At the HISS level, cubic Mo$_3$Sn (Pm$\bar{3}$n, No. 223) (keeping the Mo$_3$Al lattice) shows a theoretical band gap E$_g$ of 0.0 eV.
According to r²SCAN, Ga5N4As (Imm2) (on the lattice of Al5N4As) has a DOS near E$_F$ (about ±0.2 eV) of 0.081 states/eV per atom.
According to PET-OMat-S (machine-learned potential), hexagonal Ni$_2$Ge (P6$_3$/mmc, No. 194) has an average volume per atom of 12 Å³ per atom.
According to SevenNet-0 (machine-learned potential), tetragonal Pd$_2$Ni$_4$Zn$_5$Cd (I4/mmm, No. 139) has a Hill-averaged shear modulus G$_H$ of 25.68 GPa, a VRH-averaged elastic modulus E of 72.44 GPa, a Γ-point frequency of the computational cell's topmost phonon branch of 217.9 1/cm, a mixing enthalpy with respect to P4/mmm PdNi$_2$Zn$_3$ and P4/mmm PdNi$_2$Cd$_3$ of 11.53 meV/atom, a ν$_{VRH}$ of 0.410 and an aggregate compressional wave velocity V$_P$ of 4.313 km s⁻¹.
At the vdW-DF2 level, AlGaO2 (Cc) shows a heat of formation of -2.4 eV per atom.
At the r²SCAN+D3(BJ) level, rhombohedral Sc$_2$SbAsO$_6$ (R3m, No. 160) (remark: without LO-TO splitting) shows a top zone-centre optical mode of 770 1/cm.
At the WC level, tetragonal Rb$_4$Li$_4$Te$_3$Se (I4mm, No. 107) (remark: doubtful: it includes the strain energy of another functional's geometry) shows a mixing enthalpy with respect to P4/nmm RbLiTe and P4/nmm RbLiSe of 7.572 meV/atom.
According to r²SCAN, orthorhombic Rb$_2$LiBi (Cmcm, No. 63) ((001) biaxial strain, ε = -2%) (remark: without LO-TO splitting) has a top zone-centre optical mode of 421 1/cm.
At the PBEsol level, cubic Rb$_2$Pt (Fm$\bar{3}$m, No. 225) shows a bulk elastic modulus of 15 GPa.
At the HSE06 level, KTlCu2BrCl3 (P1) shows a S-wave velocity of the polycrystalline material of 0.938 km s⁻¹ and a Debye temperature (elastic) of 100.1 K.
At the rev-vdW-DF2 level, 1T-HfS2 (P-3m1) (+2% uniaxial strain along [1-100]) shows a strain energy E$_s$ of 3.509 meV/atom and a longitudinal stress in uniaxial tension (+) or compression (−) of 2.627 GPa.
At the PET-OMat-S+D3(BJ) (machine-learned potential) level, CdAlInSeTe3 (P1) shows an average volume per atom of 31 Å³ per atom.